Simulation summary

PBEsol gives Hf₂Ir₂Co₂InGa (I4̄, #82) an electronic density of states near the Fermi level (within about 0.4 eV) of 0.540 states/eV per atom, a degree of spin polarisation around EF of -1.43 %, a largest single-site spin moment (m_max) of 0.942 μB and an E − E(P4̄m2 order, 100% unlike pairs) of 85.37 meV/atom.
HSE06 gives Y₂Au₂ZnHg₂ (P1̄, #2) (remark: doubtful: a label or description may not fit the structure that was computed) an electronic density of states near the Fermi level (within about 0.4 eV) of 0.430 states/eV per atom.
r2SCAN gives Ni₉AlSn₂ (I4/mmm, #139) (I4/mmm order with 56% unlike pairs) an electronic density of states near the Fermi level (within about 0.4 eV) of 0.693 states/eV per atom, a degree of spin polarisation around EF of -30.34 % and a largest single-site spin moment (m_max) of 0.234 μB.
TM gives Y₂Mo₂O₇ pyrochlore (at 10 GPa) an electronic density of states near the Fermi level (within about 0.4 eV) of 0.250 states/eV per atom, a degree of spin polarisation around EF of 94.07 % and a largest single-site spin moment (m_max) of 1.697 μB.
r2SCAN predicts that Zn₃SnPb₂As₃Sb₃ (Cm, #8) has an electronic density of states near the Fermi level (within about 0.4 eV) of 0.103 states/eV per atom, a modulus of rigidity (Hill average) of 23.43 GPa, an E_Hill of 60.19 GPa, a Poisson's ratio from the Hill-averaged bulk and shear moduli of 0.284, a longitudinal wave speed cL in a polycrystal of 3.521 km s⁻¹ and a speed of sound (shear waves, polycrystal) of 1.933 km s⁻¹.
LDA gives NpSi2 (C2/c) an electronic density of states near the Fermi level (within about 0.4 eV) of 1.925 states/eV per atom.
r2SCAN predicts that Ir₄Mn (C2/m, #12) has an electronic density of states near the Fermi level (within about 0.4 eV) of 0.800 states/eV per atom and a largest single-site spin moment (m_max) of 3.552 μB.
PBEsol predicts that Ru₂Ir₉Co (P4/mmm, #123) (-2.4% biaxial strain in the (001) plane) has an electronic density of states near the Fermi level (within about 0.4 eV) of 0.949 states/eV per atom, a degree of spin polarisation around EF of -1.08 %, a total energy per atom referenced to zero strain of 36.19 meV/atom and an average in-plane normal stress (+ tensile, − compressive) of -18.16 GPa.
r2SCAN gives Ru12AlSi3 (P4/mmm) an electronic density of states near the Fermi level (within about 0.4 eV) of 1.388 states/eV per atom.
HSE12 gives La₂NiSb (Pnma, #62) an electronic density of states near the Fermi level (within about 0.4 eV) of 0.543 states/eV per atom.
PBEsol predicts that PtSi (Pnma, #62) (on the lattice of PuSi) has an electronic density of states near the Fermi level (within about 0.4 eV) of 0.452 states/eV per atom.
v2-sregTM predicts that Ba5YC6 (C2/m) has an electronic density of states near the Fermi level (within about 0.4 eV) of 1.167 states/eV per atom.
HSE06 predicts that Pd2Ni13 (P-1) (on the lattice of Pd2Cu13) has an electronic density of states near the Fermi level (within about 0.4 eV) of 0.319 states/eV per atom, a degree of spin polarisation around EF of -27.13 % and a largest single-site spin moment (m_max) of 1.117 μB.
r2SCAN predicts that Cu₃Ag₆In₂ (C2/m, #12) (on the lattice of Au3Ag6In2) has an electronic density of states near the Fermi level (within about 0.4 eV) of 0.287 states/eV per atom.
PBEsol gives triclinic CuWO₄ (P1̄, #2) (+1.2% biaxial strain in the (001) plane) an electronic density of states near the Fermi level (within about 0.4 eV) of 0.390 states/eV per atom, a total energy per atom referenced to zero strain of 1.917 meV/atom and an average in-plane normal stress (+ tensile, − compressive) of 2.552 GPa.
HSE06 gives LuScTe₂ (P3̄m1, #164) an electronic density of states near the Fermi level (within about 0.4 eV) of 0.382 states/eV per atom.
HSE06 predicts that TaNiTe₅ (Cmcm, #63) (remark: doubtful) has an electronic density of states near the Fermi level (within about 0.4 eV) of 0.238 states/eV per atom.
PBEsol gives TiVWCo₉ (R3m, #160) (-2.4% biaxial strain in the (11-20) plane) an electronic density of states near the Fermi level (within about 0.4 eV) of 1.072 states/eV per atom, a total energy per atom referenced to zero strain of 21.71 meV/atom and an average in-plane normal stress (+ tensile, − compressive) of -13.61 GPa.
MS-B86bl predicts that Y3IrCuNiAl3 (P-62m) has an electronic density of states near the Fermi level (within about 0.4 eV) of 0.769 states/eV per atom.
PBEsol gives SrLaCu₂Ga₁₂ (I4/mmm, #139) an electronic density of states near the Fermi level (within about 0.4 eV) of 0.251 states/eV per atom.
r2SCAN+D4 predicts that C₂₀H₂₀F₆O₄PS₁₂ (P1̄, #2) (+0.75% uniaxial strain along [010]) has an electronic density of states near the Fermi level (within about 0.4 eV) of 0.068 states/eV per atom.
PBEsol predicts that HfPd (Pmma, #51) has an electronic density of states near the Fermi level (within about 0.4 eV) of 0.905 states/eV per atom.
MGGAC predicts that Zr₈SiC₃ (R3̄m, #166) (at 12 GPa) has an electronic density of states near the Fermi level (within about 0.4 eV) of 0.495 states/eV per atom.
r2SCAN+D3(BJ) gives TiVPb₂S₈ (P3̄m1, #164) (on the lattice of TiVSn2S8) an electronic density of states near the Fermi level (within about 0.4 eV) of 0.316 states/eV per atom, a degree of spin polarisation around EF of 56.48 % and a largest single-site spin moment (m_max) of 1.295 μB.
PBEsol predicts that Zr3NiLiCuAl3 (P-62c) (at 12 GPa) has an electronic density of states near the Fermi level (within about 0.4 eV) of 0.623 states/eV per atom.
r2SCAN gives CaYSe₂ (R3̄m, #166) an electronic density of states near the Fermi level (within about 0.4 eV) of 0.356 states/eV per atom and a configurational energy (P4/mmm ordering taken as zero) of -2.133 meV/atom.
HSE12s gives Ti6AlGa2N3 (C2/m) (C2/m order with 67% unlike pairs) an electronic density of states near the Fermi level (within about 0.4 eV) of 0.338 states/eV per atom.
LDA predicts that Sn3Si5C8 (P3m1) (at 1.5 GPa) has an electronic density of states near the Fermi level (within about 0.4 eV) of 0.185 states/eV per atom.
BEEF-vdW predicts that Hf₂MoCo₆Al₃ (P4/mmm, #123) (+3.6% biaxial strain in the (001) plane) has an electronic density of states near the Fermi level (within about 0.4 eV) of 0.652 states/eV per atom, a degree of spin polarisation around EF of 7.20 % and a largest single-site spin moment (m_max) of 1.192 μB.
PBEsol predicts that Mo₄Co₂NiPt (Pmm2, #25) has an electronic density of states near the Fermi level (within about 0.4 eV) of 0.817 states/eV per atom, a modulus of rigidity (Hill average) of 126.3 GPa, an E_Hill of 330.1 GPa, a Poisson's ratio from the Hill-averaged bulk and shear moduli of 0.306, a longitudinal wave speed cL in a polycrystal of 6.173 km s⁻¹ and a speed of sound (shear waves, polycrystal) of 3.261 km s⁻¹.
HISS gives Pd₁₅AgSn₄ (P4/mmm, #123) an electronic density of states near the Fermi level (within about 0.4 eV) of 0.344 states/eV per atom.
rMS-RPBEl gives Au3Al (I4/mcm) an electronic density of states near the Fermi level (within about 0.4 eV) of 0.253 states/eV per atom.